Calculated properties

## Si, complex of indium at a substitutional site and an oxygen interstitial, charge +1, Cs symmetry, atom: the defect's O, with 2 Si as neighbours
r²SCAN results
remark: the structure may be metastable in r2SCAN
bond angle Si-O-Si: 142 degrees